r2SCAN on HSE06 geometries gives lithium replacing gallium complexed with iron replacing gallium in β-gallium sesquioxide [No. 12] (charge 0, spin 5/2, on the Ga site with 4 O at a mean 1.84 Å and the Ga site with 6 O at a mean 2.00 Å, about C1 symmetry, nucleus: Ga with 6 O at 1.93 to 2.07 Å, 4.68 Å from the atom with the most spin) a nuclear quadrupole coupling constant (NQCC) of gallium-69 of 11.5 MHz and a site spin magnetisation (Voronoi-cell integration) of -0.008 electrons. HSE06 hybrid DFT predicts that As on N's site next to Mn on Ga's site in wurtzite GaN [P63mc] (charge +1, spin 3/2, about Cs symmetry, nucleus: Ga with 4 N at 1.94 to 1.99 Å, 3.19 Å from the atom with the most spin, mean of 2 alike) has a nuclear quadrupole coupling constant (NQCC) of gallium-69 of 11.7 MHz, an asymmetry parameter η of 0.39, a site spin magnetisation (Voronoi-cell integration) of 0.003 electrons, a l = 0 projected spin population in the atom's PAW sphere of 0.002 electrons and a p-orbital spin population in the atom's PAW sphere of 0.001 electrons.